amorphous oxide with a metal composition of In:Ga:Zn = 4:1:1, In atom (bonded to 6 O at 2.07 to 2.32 Å), defect-free, melt-quenched sample 7 / r²SCAN (remark: such values missed their lab check, which had only other elements; a learned potential made the glass) / ¹¹⁵In quadrupolar coupling constant C_Q 132 MHz / quadrupolar asymmetry parameter ηQ 0.26